Simulation summary

We ran r2SCAN+rVV10 on ruthenocene (RuCp2) on the adsorbate-free W(110) surface (0.88 intact molecules per nm²) (remark: partly dissociated, with a bond stretched by over 18%) and found that its shortest bond from adsorbate Ru to surface W is 2.66 Å, its shortest bond from adsorbate C to surface W is 2.23 Å, its shortest bond from adsorbate H to surface W is 2.02 Å, its largest change in Ru-C bond length on adsorption is 1.076 Å, its largest change in C-H bond length on adsorption is 0.101 Å and its largest change in C-C bond length on adsorption is 0.089 Å.